According to PBEsol on r2SCAN geometries, Al substituting for Ta in amorphous TaB2 (site average) (remark: not checked against measurements; a learned potential made the glass; sites were chosen for an easy hop of the host's atom) has an attractive interaction energy with a neighbouring Ta vacancy (negative if repulsive) of 0.11 eV, a migration barrier into a neighboring Ta vacancy of 0.61 eV and a Q − Q_self for the vacancy hop, with Ta as the self-diffusing atom (barrier difference less binding) of -1.41 eV.

According to rev-vdW-DF2, *CCHCHC(C)O → *CCHCHCC + *O over Ir(211) (remark: the barrier may be far too high, as the path may not begin at the reactant's lowest pose) has a breaking C-O bond distance at the TS of 1.96 Å, a rigid-slab imaginary frequency at the first-order saddle point, given as a positive number of 379 cm-1, a net Bader charge on the adsorbate in the activated complex of -1.27 e and a ΔZPE‡ (forward) of -0.05 eV.

According to r2SCAN on r2SCAN+rVV10 geometries, a C atom (in a molecule with no bond to the surface; bonded to 3 H and N; one of 2 alike) of intact adsorbed HNMe2 on α-cristobalite SiO2(101) with 4.9 single silanols per nm² (coverage 0.61 per nm²) has a Q_Bader of C (ground state) of 0.36 e, a final-state partial charge on C from Bader analysis, including the charge of the core hole of -0.76 e, a Bader electron gain ΔN of the adsorbate in response to core ionization (overestimates the transferred charge) of 0.08 and a spread of initial-state C 1s binding-energy shifts over like sites (maximum minus minimum) of 0.23 eV.

According to r2SCAN with semicore states, an O atom (bonded to 3 In and 1 Zn at 2.00 to 2.36 Å) in amorphous InGaZnO_x (In/Ga/Zn molar ratio 2/3/1) (quenched structure 1, no defects) (remark: such values missed their lab check; a learned potential made the glass) has a ¹⁷O NMR quadrupolar coupling parameter C_Q of -1.97 MHz.